[DFT-PBEsol] K₂SrPbSi₂O₇ in P3, constrained to the K₂SrPbGe₂O₇ lattice: optical transition energy (median) = 8.465 eV
[LAK] Ba2AsTaO6 in Fm-3m: optical transition energy (median) = 6.932 eV
[rev-vdW-DF2] SeOCl₂ in P2₁/m, under an applied pressure of 2 GPa: optical transition energy (median) = 4.451 eV
[DFT (r2SCAN)] ordered LaAl₀.₅Ga₀.₅O₃ in R3̄: optical transition energy (median) = 9.365 eV
[DFT-PBEsol] Lu₂NbVO₈ in C2, under an applied pressure of 3 GPa: optical transition energy (median) = 7.013 eV
[DFT (r2SCAN)] Li₂CdSiSe₄ in Pmn2₁: optical transition energy (median) = 6.324 eV
[DD-RSH-CAM] RbBrI₆ in C2/m, constrained to the CsBrI₆ lattice (remark: doubtful): optical transition energy (median) = 4.419 eV
[LAK] CO2 in P42/mnm, at 2 GPa: optical transition energy (median) = 10.23 eV
[DFT-PBEsol] MgPbHg₆Se₈ in Pm: optical transition energy (median) = 3.160 eV
[TM] S in P1̄, under an applied pressure of 1 GPa: optical transition energy (median) = 5.496 eV
[evGW0@r²SCAN] LaAlSe₂ in Cm, under an applied pressure of 6 GPa: optical transition energy (median) = 5.004 eV
[DFT (r2SCAN)] post-perovskite MgSiO₃, -3% (001) biaxial strain: optical transition energy (median) = 15.06 eV, strain energy = 27.62 meV/atom, half-trace of the in-plane stress tensor (compression negative) = -18.69 GPa
[mBJ] Cu₂SO₃ in P2₁/c: optical transition energy (median) = 7.331 eV
[DFT-PBEsol] K₂FeFCl₄ in P4/mmm (remark: not the ground state; doubtful: two programs disagree under PBEsol): optical transition energy (median) = 8.409 eV
[r²SCAN+D3(BJ)] HfSn₄S₄Se₆ in P3m1: optical transition energy (median) = 4.993 eV
[rSCAN] Sc₂VAsO₈ in Amm2: optical transition energy (median) = 7.787 eV